Simulation summary

Cu2 O2 Pb1 (space group C2/c, #15) by r²SCAN+U+rVV10 => shear modulus of elasticity 20 GPa, E-modulus 55 GPa
Ag1 Cl4 Cs1 (space group C2/c, #15) by r²SCAN+rVV10 => shear modulus of elasticity 5 GPa, E-modulus 15 GPa
Sc2ZnGe2 (space group P4/mbm) by DFT-r2SCAN => shear modulus of elasticity 60 GPa, E-modulus 150 GPa
Cr1 Nb1 Si1 (space group P-62m, #189) by DFT-r2SCAN => shear modulus of elasticity 113 GPa, E-modulus 279 GPa
Co1 Ni2 Sn4 (space group C2/m, #12) by DFT-r2SCAN => shear modulus of elasticity 55 GPa, E-modulus 143 GPa
Al8 Lu1 Mn4 (space group I4/mmm, #139) by DFT-r2SCAN => shear modulus of elasticity 85 GPa, E-modulus 199 GPa
Ca1 Ga2 Ge2 O8 (space group P-1, #2) by r²SCAN+rVV10 => shear modulus of elasticity 29 GPa, E-modulus 76 GPa
Cd3 In1 Mg6 (space group P21/m, #11) by DFT-r2SCAN => shear modulus of elasticity 17 GPa, E-modulus 44 GPa
Pb2 Y1 (space group Cmcm, #63) by DFT-r2SCAN => shear modulus of elasticity 32 GPa, E-modulus 80 GPa
Hg1 Zr1 (space group P4/mmm, #123) by DFT-r2SCAN => shear modulus of elasticity 49 GPa, E-modulus 129 GPa
BiTi8O7 (space group Cmmm) by DFT-r2SCAN => shear modulus of elasticity 91 GPa, E-modulus 231 GPa
Hf2 O1 (space group P-31m, #162) by DFT-r2SCAN => shear modulus of elasticity 111 GPa, E-modulus 278 GPa
rock-salt titanium carbide (space group Fm-3m, #225) by r²SCAN+rVV10 => shear modulus of elasticity 196 GPa, E-modulus 472 GPa [measured: shear modulus 183 GPa (polycrystal, 298 K), Young's modulus 448 GPa (298 K)]
Ca1 Cr1 O8 P2 Sr1 (space group P-1, #2) by r²SCAN+U => shear modulus of elasticity 32 GPa, E-modulus 84 GPa
Ti3Sn (space group Cmcm) by DFT-r2SCAN => shear modulus of elasticity 50 GPa, E-modulus 131 GPa
La4 Sb2 Te1 (space group I4/mmm, #139) by r²SCAN+rVV10 => shear modulus of elasticity 32 GPa, E-modulus 81 GPa
In1 Rh1 Sc4 (space group F-43m, #216) by DFT-r2SCAN => shear modulus of elasticity 37 GPa, E-modulus 97 GPa
Si(SO4)2 (space group C2/c) by r²SCAN+rVV10 => shear modulus of elasticity 13 GPa, E-modulus 32 GPa
Ca4 Cd3 Pb1 (space group I4/mmm, #139) by DFT-r2SCAN => shear modulus of elasticity 26 GPa, E-modulus 62 GPa
Sb5 Se1 (space group Imm2, #44) by r²SCAN+rVV10 => shear modulus of elasticity 18 GPa, E-modulus 48 GPa
ordered InAs0.25P0.75 (space group Amm2, #38) by DFT-r2SCAN => shear modulus of elasticity 33 GPa, E-modulus 84 GPa
TaO (tantalum monoxide) (space group Pm-3m, #221) by DFT-r2SCAN => shear modulus of elasticity 180 GPa, E-modulus 446 GPa
Ca1 Hg2 S1 Se2 (space group Cmc21, #36) by r²SCAN+rVV10 => shear modulus of elasticity 12 GPa, E-modulus 33 GPa
N6 Nd3 Ta2 (space group I4/mmm, #139), no spin by DFT-r2SCAN => shear modulus of elasticity 93.9 GPa, E-modulus 240 GPa
Ag2 As1 Rb1 S4 (space group I222, #23) by r²SCAN+rVV10 => shear modulus of elasticity 12 GPa, E-modulus 31 GPa
As1 In1 Se1 (space group Pnma, #62) by r²SCAN+rVV10 => shear modulus of elasticity 13 GPa, E-modulus 33 GPa
Ge1 Si2 Ti5 (space group Cmcm, #63) by DFT-r2SCAN => shear modulus of elasticity 99 GPa, E-modulus 241 GPa
C1 O1 Y2 (space group R-3m, #166) by DFT-r2SCAN => shear modulus of elasticity 99 GPa, E-modulus 241 GPa
MgHf3N4 (space group C2/m) by DFT-r2SCAN => shear modulus of elasticity 178 GPa, E-modulus 430 GPa
B4 Nb1 Ni11 O20 (space group Pmc21, #26) by r²SCAN+U => shear modulus of elasticity 79 GPa, E-modulus 206 GPa
Ba2 Ga1 Sn3 (space group P3m1, #156) by DFT-r2SCAN => shear modulus of elasticity 26 GPa, E-modulus 63 GPa
La2 Li1 Nb1 O6 (space group P21/c, #14), no spin by r²SCAN+U => shear modulus of elasticity 56.9 GPa, E-modulus 144 GPa